Formula & Space group & Functional & Remark & Result \\
\hline
InZnScO$_4$ & R3m & DFT (PBEsol) & - & wavenumber of the lowest-lying optical phonon at the Brillouin zone centre (negative if imaginary) 78.85 1/cm; orientationally averaged electronic relative permittivity ε$_r$,∞ 4.652 \\
Hf$_3$S$_4$Se$_2$ & C2/m & PBE+D3(BJ) & - & wavenumber of the lowest-lying optical phonon at the Brillouin zone centre (negative if imaginary) 51.09 1/cm \\
PtCo$_2$Fe & C2/m & PET-OMat-S (machine-learned potential) & - & wavenumber of the lowest-lying optical phonon at the Brillouin zone centre (negative if imaginary) 125.1 1/cm \\
SnNiLa$_2$O$_6$ & P2$_1$/c & CHGNet 0.3.0 (machine-learned potential) & - & wavenumber of the lowest-lying optical phonon at the Brillouin zone centre (negative if imaginary) 64.77 1/cm \\
Al$_5$Ni$_2$ & C2/m & EAM (force field) & doubtful: it relaxed to a cell whose proportions differ from the given one's by over 8% & wavenumber of the lowest-lying optical phonon at the Brillouin zone centre (negative if imaginary) 145.1 1/cm \\
NbTa$_2$Ge$_4$Si$_2$ & C222 & DFT (PBEsol) & - & wavenumber of the lowest-lying optical phonon at the Brillouin zone centre (negative if imaginary) 93.91 1/cm \\
Zn$_2$NCl & P3m1 & PBE+D3(BJ) & - & wavenumber of the lowest-lying optical phonon at the Brillouin zone centre (negative if imaginary) 69.73 1/cm \\
ordered InP$_{0.8}$As$_{0.2}$ & Imm2 & SevenNet-0 (machine-learned potential) & - & wavenumber of the lowest-lying optical phonon at the Brillouin zone centre (negative if imaginary) 54.89 1/cm \\
VTaN$_2$ & P$\bar{6}$m2 & DFT (PBEsol) & - & wavenumber of the lowest-lying optical phonon at the Brillouin zone centre (negative if imaginary) 230.1 1/cm \\
TiPtSi2 & Pmn21 & PET-MAD-S 1.6 (machine-learned potential) & - & wavenumber of the lowest-lying optical phonon at the Brillouin zone centre (negative if imaginary) 83.64 1/cm \\
NbWMoC3 & Amm2 & PET-OMat-S (machine-learned potential) & - & wavenumber of the lowest-lying optical phonon at the Brillouin zone centre (negative if imaginary) 147.9 1/cm \\
In$_3$P$_2$As & Imm2 & PET-OMAD-S (machine-learned potential) & - & wavenumber of the lowest-lying optical phonon at the Brillouin zone centre (negative if imaginary) 58.36 1/cm \\
MoRuN2 & P63/mmc & PET-OMat-S (machine-learned potential) & - & wavenumber of the lowest-lying optical phonon at the Brillouin zone centre (negative if imaginary) 72.67 1/cm \\
Ag2PdSn & P21/m & SevenNet-l3i5 (machine-learned potential) & - & wavenumber of the lowest-lying optical phonon at the Brillouin zone centre (negative if imaginary) 45.52 1/cm \\
ordered Hf$_{0.5}$Zr$_{0.5}$N & P$\bar{6}$m2 & DFT (PBEsol) & - & wavenumber of the lowest-lying optical phonon at the Brillouin zone centre (negative if imaginary) 166.7 1/cm \\
In$_3$PAs$_2$ & Imm2 & SevenNet-0 (machine-learned potential) & - & wavenumber of the lowest-lying optical phonon at the Brillouin zone centre (negative if imaginary) 57.18 1/cm \\
Sn$_2$CuAu & P$\bar{3}$m1 & PET-OMat-S (machine-learned potential) & - & wavenumber of the lowest-lying optical phonon at the Brillouin zone centre (negative if imaginary) 75.46 1/cm \\
AlGaInAs$_3$ & P3m1 & DFT-LDA & - & wavenumber of the lowest-lying optical phonon at the Brillouin zone centre (negative if imaginary) 44.56 1/cm \\
TaSiC$_2$ & R3m & DFT (PBEsol) & - & wavenumber of the lowest-lying optical phonon at the Brillouin zone centre (negative if imaginary) 137.1 1/cm \\
AlGaInP$_3$ & Imm2 & DFT (PBE) & - & wavenumber of the lowest-lying optical phonon at the Brillouin zone centre (negative if imaginary) 75.55 1/cm \\
RhAsI & P3m1 & PBE+D3(BJ) & - & wavenumber of the lowest-lying optical phonon at the Brillouin zone centre (negative if imaginary) 98.22 1/cm \\
ordered Ta$_{0.5}$Nb$_{0.5}$As$_{0.5}$P$_{0.5}$ & Imm2 & DFT (PBE) & - & wavenumber of the lowest-lying optical phonon at the Brillouin zone centre (negative if imaginary) 152.1 1/cm \\
Co$_2$Fe$_2$Mn & C2/m & PET-OMat-S (machine-learned potential) & - & wavenumber of the lowest-lying optical phonon at the Brillouin zone centre (negative if imaginary) 198.3 1/cm \\
SnZrS$_4$ & P2/m & PET-OMat-S+D3(BJ) (machine-learned potential) & - & wavenumber of the lowest-lying optical phonon at the Brillouin zone centre (negative if imaginary) 50.23 1/cm \\